Simulation summary

1. methyl-functionalized amorphous SiO₂ (model of SiOCH) with 2.8 Si-CH₃/nm² and 1.4 OH/nm², reaction Co(CO)3(NO) → Co(CO)2(NO)* + CO, 1.45 nm² cell: optB88-vdW//r2SCAN+rVV10 (remark: not checked against measurements; one patch of a glass that a learned potential made; the slab may have a lower form) reaction energy (from the separated reactants to the adsorbed products) 0.47 eV, reaction energy (from the separated reactants to the separated products) 0.93 eV, desorption energy of the gaseous product 0.46 eV
2. intrinsic SF on (111) in a disordered face-centred cubic Cu₀.₇₅Ag₀.₂₅ alloy, without segregation: r²SCAN (remark: this method missed its lab check) fault energy 33.9 mJ/m²
3. rocksalt-structured ZnO with substitutional Cd at a cation fraction of 33.3%, stress-free, one quasi-random Zn32Cd16O48 cell: HSE06 on r2SCAN+rVV10 geometries (remark: not checked against measurements) highest filled level relative to the wurtzite phase's (aligned at the anions) 0.18 eV, lowest empty level relative to the wurtzite phase's (aligned at the anions) 0.07 eV
4. Al/Rh-terminated (110) face of RhAl with one copper atom substituted at a top-layer aluminum site: BEEF-vdW on rescaled rev-vdW-DF2 geometries (remark: the same calculation in rev-vdW-DF2 missed its lab check on pure metals) substitution energy (Cu taken from solid Cu, Al returned to solid Al) 1.69 eV, segregation energy (from the like site 4.3 Å deep, negative if this site is favored) -0.06 eV